Task: estimate the r²SCAN result for Zr3Ti2PtSn3 (P63/mcm, hexagonal).
Answer: magnetic moment per atom 0.2 μB per atom

Q: What does r²SCAN give for LaIrPt (P213, cubic)?
A: The magnetic moment per atom is 0.0 μB per atom.